crystal  symmetry  method  result  lab value
PbO  P4/nmm  DFT-r2SCAN  D_calc 8.74 g/cm³; energy relative to the most stable decomposition products -196 meV atom⁻¹; cohesive energy (E_coh) 4.08 eV/atom  density = 9.3 g/cm³ (litharge (tetragonal)), cohesive energy = 3.4214 eV per atom (red, 0 K)
LiNbNi2Sb2  I-42d  DFT-r2SCAN  D_calc 7.36 g/cm³; energy relative to the most stable decomposition products -89 meV atom⁻¹; cohesive energy (E_coh) 4.26 eV/atom  -
Gd2ScH3S3  #187  DFT-r2SCAN  D_calc 5.77 g/cm³; cohesive energy (E_coh) 4.74 eV/atom  -
beryllium fluoride (BeF2)  #140  r2SCAN+rVV10  D_calc 2.39 g/cm³; energy relative to the most stable decomposition products 190 meV atom⁻¹; cohesive energy (E_coh) 5.22 eV/atom  BeF2 (amorphous): density = 1.98 g/cm³; BeF2 (cristobalite): cohesive energy = 4.94 eV per atom
RbCu2I3  Cmcm  DFT-r2SCAN  D_calc 4.73 g/cm³; energy relative to the most stable decomposition products 9 meV atom⁻¹; cohesive energy (E_coh) 2.76 eV/atom  -
Ti2NbNi9  #166  DFT-r2SCAN  D_calc 8.53 g/cm³; energy relative to the most stable decomposition products 14 meV atom⁻¹; cohesive energy (E_coh) 5.20 eV/atom; total DOS at the Fermi energy 0.44 per eV per atom  -
LaAg3F12  #146  DFT-r2SCAN  D_calc 4.59 g/cm³; energy relative to the most stable decomposition products 29 meV atom⁻¹  -
Zr9O  C2/m  DFT-PBEsol  D_calc 6.77 g/cm³; total DOS at the Fermi energy 0.95 per eV per atom  -
AgBaTeF  #129  r2SCAN+rVV10  D_calc 6.65 g/cm³; energy relative to the most stable decomposition products -57 meV atom⁻¹; cohesive energy (E_coh) 4.41 eV/atom  -
Ba3In3Ge20  Pm-3n  DFT-r2SCAN  D_calc 5.59 g/cm³; energy relative to the most stable decomposition products 47 meV atom⁻¹; cohesive energy (E_coh) 3.68 eV/atom; total DOS at the Fermi energy 0.41 per eV per atom  -
IrSiSb  #31  DFT-r2SCAN  D_calc 10.22 g/cm³; energy relative to the most stable decomposition products 189 meV atom⁻¹; cohesive energy (E_coh) 5.15 eV/atom; total DOS at the Fermi energy 0.14 per eV per atom  -
AgCoCl3  #20  r2SCAN+rVV10  D_calc 3.69 g/cm³; cohesive energy (E_coh) 3.26 eV/atom  -
BeIn2S4  #227  DFT-r2SCAN  D_calc 4.39 g/cm³; energy relative to the most stable decomposition products 89 meV atom⁻¹; cohesive energy (E_coh) 3.72 eV/atom  -
NaPSeS2  #4  DFT-r2SCAN  D_calc 2.59 g/cm³; energy relative to the most stable decomposition products 15 meV atom⁻¹; cohesive energy (E_coh) 3.22 eV/atom  -
Y2Ni11Al6  R-3m  DFT-r2SCAN  D_calc 6.46 g/cm³; energy relative to the most stable decomposition products 78 meV atom⁻¹; cohesive energy (E_coh) 4.76 eV/atom; total DOS at the Fermi energy 0.56 per eV per atom  -
LaZnSi  I41md  DFT-PBE  D_calc 5.70 g/cm³; cohesive energy (E_coh) 3.93 eV/atom; total DOS at the Fermi energy 0.79 per eV per atom  -